Simulation summary

Calculations on Ba3PtO4 [I4/mmm] (biaxially strained by -0.5% in the (001) plane) with PET-OMat-S+D3(BJ) (machine-learned potential) yield a minimum optical phonon frequency ω_min at the Γ point (imaginary modes negative) of 35.84 cm^-1.
Calculations on Y2ScInN4 [Cmmm] (+2.4% biaxial strain in the (001) plane, other dimensions held) with WC yield a calculated minimum direct band gap of 0.688 eV.
Calculations on Ca2NiPtGa [Imm2] (at 1.5 GPa) with HSE06 hybrid DFT yield an electronic density of states near the Fermi level (within about 0.2 eV) of 0.357 states/eV per atom.
With HSE06 hybrid DFT, we obtain for In3Al2P2Sb3 [R3m] ([1-100] axis strained uniaxially by +1.5%) a strain energy per atom of 1.551 meV atom⁻¹ and a uniaxial stress (tension positive) of 1.115 GPa.
With SevenNet-l3i5 (machine-learned potential), we obtain for W2B3 [Imm2] (remark: without LO-TO splitting) a highest optical phonon frequency at Γ of 710 cm^-1.
Calculations on Ca4AuGa [P4/mmm] with SG4 yield an E_form of -0.40 eV per atom.
With DFT (PBEsol), we obtain for In4BSb5 [Imm2] (remark: without LO-TO splitting) a highest optical phonon frequency at Γ of 524 cm^-1.
With WC, we obtain for MgAu2Se4 [I41/a] a calculated band gap of 0.25 eV.
With DFT-LDA, we obtain for Hf3Ir6Zn2Ga [Immm] an electronic density of states near the Fermi level (within about 0.4 eV) of 0.285 states/eV per atom.
Calculations on Y6AlGaN2 [Fm-3m] with DFT (PBEsol) yield an E_form of -1.05 eV per atom.
With SOGGA, we obtain for Ga2AsN [Cm] a cell volume per atom of 16.0 Å^3/atom.
With r²SCAN+SOC, we obtain for TaS2 [R-3m] ([1-100] axis strained uniaxially by -2.4%) an electronic density of states near the Fermi level (within about 0.2 eV) of 0.486 states/eV per atom and a Fermi velocity averaged over the Fermi surface of 5.419 10⁵ m/s.
With r2SCAN meta-GGA, we obtain for MoRu2Cu [P4/mmm] a ρλ figure of merit for basal-plane transport of 9.586 10⁻¹⁶ Ω m² and a c-axis resistivity scaling figure of merit (ρ0λ) of 25.55 10⁻¹⁶ Ω m².
With HSE06 hybrid DFT, we obtain for La2Pd2Ge [Immm] (remark: doubtful: it includes the strain energy of another functional's geometry) an E_form of -1.01 eV per atom.
With DFT (PBEsol), we obtain for Ga2Sc2AlN5 [R3m] a low-frequency dielectric constant of 49.2.
With SCAN, we obtain for Sr2Al2O5 [C2/m] a calculated band gap of 4.70 eV.